* Mg4IrCu3 (#123), neutral V_Mg, 32-atom host supercell: PBEsol average DOS within approximately ±0.4 eV of the Fermi level 0.384 states/eV per atom
* Cu2ZnO4 (#15), neutral Zn_Cu, 28-atom host supercell: r2SCAN average outward movement of the atoms coordinating the defect site 0.083 angstrom, largest atomic shift in the host crystal 0.102 angstrom